First-principles data

Task: estimate the PW91 result for Cd2AsCl [P3m1] (ε_biax = -1.2% in the (0001) plane).
Answer: theoretical band gap 0.00 eV

Task: estimate the GGA-PBEsol result for tetragonal silver gallium sulfide.
Answer: theoretical band gap 0.83 eV
In the lab, it shows a band gap of 2.7 eV (300 K, thermal gap).

Q: What does LDA (VWN) give for trigonal tellurium ((10-10) plane strained biaxially by +1.5%, remaining dimensions unchanged)?
A: The theoretical band gap is 0.00 eV.
Experimentally, unstrained Te (P3121) has a band gap of 0.33 eV (0 K, direct).

Q: What does GW (G0W0@PBE) give for HgBaF4 [R-3m] (at 8 GPa)?
A: The theoretical band gap is 4.75 eV.

Task: estimate the optB88-vdW result for ordered PtSi0.25Ge0.75 [Pm] (ε_biax = +3% in the (100) plane).
Answer: theoretical band gap 0.00 eV

Q: What does r2SCANh give for Y3Si6N11 [P4bm]?
A: The theoretical band gap is 4.24 eV.

Task: estimate the LDA result for GeSi2N4 [P2_1/m].
Answer: theoretical band gap 3.73 eV

Task: estimate the HSE06@PBE result for Mg3GeO4 [Cm] (at 6 GPa).
Answer: theoretical band gap 3.21 eV

Task: estimate the PBE0 result for tetragonal lead titanate [P4mm] (ε_biax = -1.5% in the (100) plane).
Answer: theoretical band gap 3.51 eV

Task: estimate the optB88-vdW result for Ti2HfCN2 [P3m1].
Answer: theoretical band gap 0.00 eV

Q: What does HSEsol give for ordered Ge0.5Si0.5O2 [F-43m]?
A: The theoretical band gap is 6.24 eV.

Task: estimate the HSE06@PBE result for In3Ga4AlSe8 [P3m1] (+1% uniaxial strain along [1-100]).
Answer: theoretical band gap 1.21 eV